Calculated properties

an interstitial Y solute atom in organically modified silicate glass (SiCOH) with two methyl groups to every three Si (charge state +1, E<sub>F</sub> at midgap, averaged over the lowest-energy site of each cell) was studied in r2SCAN meta-GGA (remark: not checked against measurements; the glass is a bond-switching model), where its E<sub>sol</sub> (ref. bulk Y) equals -0.67 eV and its solution energy relative to a free yttrium atom equals -4.78 eV. ruthenium interstitial in amorphous TiSi (atom relaxed after insertion at the largest voids, unweighted mean over sites) was studied in PBEsol on r2SCAN geometries (remark: not checked against measurements; a learned potential made the glass), where its E<sub>sol</sub> (ref. bulk Ru) equals -0.97 eV. a single Al impurity atom in densified SiO<sub>2</sub> glass (charge state +3, E<sub>F</sub> at midgap, averaged over the lowest-energy site of each cell) was studied in r2SCAN+rVV10 on r2SCAN geometries (remark: not checked against measurements; the glass is a bond-switching model), where its E<sub>sol</sub> (ref. bulk Al) equals 2.86 eV and its solution energy relative to a free aluminum atom equals -0.88 eV. Within r2SCAN+rVV10 on r2SCAN geometries, iridium interstitial in amorphous Si<sub>3</sub>N<sub>4</sub> (charge state -1, E<sub>F</sub> at midgap, averaged over the lowest-energy site of each cell) (remark: not checked against measurements; a learned potential made the glass; the guest binds to a flaw of the glass in some cells; the glass settled further in some cells) is found to have an E<sub>sol</sub> (ref. bulk Ir) of 1.76 eV and a solution energy relative to a free iridium atom of -5.82 eV. Within r2SCAN+rVV10, one CH4 molecule in phosphosilicate glass (P/Si molar ratio 0.125, simulated as Si<sub>32</sub>P<sub>4</sub>O<sub>74</sub>) (most favorable site in one cell, center to nearest glass atom 2.77 Å before insertion, shortest contact after insertion 2.48 Å for H–O) (remark: not checked against measurements; the glass is a bond-switching model) is found to have an energy of solution from the gas phase (negative if energetically favourable) of -0.12 eV and a zero-point energy correction to the solution energy of 0.08 eV. Within PBEsol on rescaled r2SCAN geometries, one F atom captured by the Al monovacancy in rhodium aluminide (RhAl) (space group Pm-3m) (8 Rh and 6 Al around F, counting Al vacancy formation relative to pure Al, F supplied by HF with loss of H<sub>2</sub>) (remark: not checked against measurements) is found to have a dissolution energy neglecting zero-point vibrations of 4.26 eV and an energy of dissolution (r2SCAN ZPVE included) of 4.17 eV. tantalum interstitial in amorphous WN (atom relaxed after insertion at the largest voids, unweighted mean over sites) was studied in r2SCAN meta-GGA (remark: not checked against measurements; a learned potential made the glass), where its E<sub>sol</sub> (ref. bulk Ta) equals -1.13 eV. Within HSE06 on r2SCAN geometries, an extra Cu atom in amorphous MgSiO3 (charge +1, Fermi level at mid-gap, mean over cells' lowest sites) (remark: not checked against measurements; a learned potential made the glass; the glass settled further in some cells) is found to have a solution energy relative to a free copper atom of -2.77 eV. One CO molecule in Si<sub>32</sub>C<sub>16</sub>O<sub>48</sub>H<sub>32</sub> model of organosilicate glass (SiCOH) in which one bridge in four is CH<sub>2</sub> (most favorable site in one cell, center to nearest glass atom 2.8 Å before insertion, shortest contact after insertion 2.82 Å for O–H) was studied in r2SCAN on r2SCAN+rVV10 geometries (remark: not checked against measurements; the glass is a bond-switching model), where its energy of solution from the gas phase (negative if energetically favourable) equals -0.08 eV. Within RPBE, an O<sub>i</sub> center in nickel (Ni) (space group Fm-3m) (FM, most stable site, O with 6 Ni neighbors, O chemical potential from H<sub>2</sub>O/H<sub>2</sub>) (remark: this method missed its lab check on heats of solution) is found to have a dissolution energy neglecting zero-point vibrations of 3.23 eV and a ZPE-corrected solution energy of 3.01 eV. Within RPBE on r2SCAN geometries, a Ru<sub>i</sub> center in elemental tantalum (Ta) (space group Im-3m) (remark: not checked against measurements) is found to have a dissolution energy of Ru, referenced to bulk Ru of 2.99 eV. Within RPBE on r2SCAN geometries, Mo on Nb's site in NbN (space group P-6m2) (rich limits set by the pure elements or spontaneous vacancies, ignoring other compounds) (remark: not checked against measurements) is found to have a defect formation energy of dissolved Mo, Nb-rich chemical potentials, bulk Mo reference of 1.23 eV and a defect formation energy of dissolved Mo, N-rich chemical potentials, bulk Mo reference of -0.68 eV.